First-principles data

1. CH$_3$C(CH$_2$)(CH$_3$)N adsorbate on the silicon-terminated (110) face of Mo$_3$Si already covered by 14.8 additional silicon atoms per square nanometer, lateral cell area: 1.35 nm²: optB88-vdW//rev-vdW-DF2 (remark: the same calculation in rev-vdW-DF2 missed its lab check on clean surfaces; the surface itself rearranges; an adsorbed state may be short-lived; the layer has a lower arrangement that the search missed) formation energy taking CH$_4$(g), NH$_3$(g) and H$_2$(g) as reference states 1.70 eV, shift in adsorption energy vs. the clean surface (positive if weaker) -0.40 eV